Computed values

compound, space group, case, method, remark, result
B2 IrAl, -, "point defect Ge(Ir), 1 in 16", BLYP, doubtful: it includes the strain energy of another functional's geometry, ΔE_sub 3.55 eV
URh₂Ge₂(1 0 0) slab, P4/nmm, 8.3 Å film, rVV10, not the ground state, density of states N(E) averaged over approximately EF ± 0.2 eV 1.179 states/eV per atom; spin polarization ratio near the Fermi energy 53.77 %; max. atomic spin moment ms 1.822 Bohr magnetons
CsHgInCl₆(11-20) slab, P312, 13.5 Å film, HISS, -, EA 3.75 eV
Sc₂ZrNiCu₂AlGa₂, Amm2, -, PET-OMat-S (machine-learned potential), -, Debye temperature ΘD from the average sound velocity 372.9 K
La3Pt4Ge4, Immm, "neutral Pt interstitial, 33-atom cell", hybrid DFT (HSE06), -, density of states N(E) averaged over approximately EF ± 0.4 eV 0.440 states/eV per atom
Au12AgZn3, P4/mmm, "neutral Au vacancy (site 4 of 5), 32-atom cell", AM05, -, density of states N(E) averaged over approximately EF ± 0.4 eV 0.280 states/eV per atom
YFePdSi2, I-4m2, -, HISS, -, theoretical band-gap energy 0.00 eV
Au₄In₂Sb(10-11) slab, R-3m, 9.4 Å film, DFT (r2SCAN), -, density of states N(E) averaged over approximately EF ± 0.2 eV 0.374 states/eV per atom
Ti₅Hf₂C₂N₅, P-1, -, r²SCAN-L, -, density of states N(E) averaged over approximately EF ± 0.4 eV 0.334 states/eV per atom
Ag₃NO₃Se, R3c, "point defect P(Se), 1 in 4", DD-r²SCANH, -, theoretical gap between the highest occupied and lowest unoccupied levels 0.000 eV; total magnetic moment per cell 1 Bohr magnetons; max. atomic spin moment ms 0.318 Bohr magnetons
WTa₂Ru₅, Fmm2, -, PET-OMat-S (machine-learned potential), -, Debye temperature ΘD from the average sound velocity 325.5 K
Ca₂Mg₃Ag(10-10) slab, P6₃/mmc, 15.8 Å film, r²SCAN+D4, -, theoretical band-gap energy 0.00 eV
Y2Co4GaGe3, C222, "Sn substituting for Ge (4-fold site), 1 in 9", HISS, -, density of states N(E) averaged over approximately EF ± 0.4 eV 0.417 states/eV per atom
Na₂SrCoO₄(1 0 0) slab, I-4, 14.2 Å film, DFT (PBEsol), -, max. atomic spin moment ms 1.912 Bohr magnetons
B1 LaN, -, -, hybrid DFT (HSE06), -, theoretical band-gap energy 0.62 eV
NbRh5Si, P4/mmm, "Ir substituting for Rh (11-fold site), 1 in 20", DFT (PBEsol), -, ΔE_sub 0.08 eV